{"formula": "Ga₂Si₂O₇", "sg": "C2/m", "xc": "r²SCAN", "net moment [μB per atom]": 0.0}
{"formula": "CsRb(N₃)₂", "sg": "P4/m", "xc": "r²SCAN", "net moment [μB per atom]": 0.0}